DFT results

DFT (r2SCAN) predicts that Sr2RhO4 [#142] has a calculated band gap of 0.00 eV.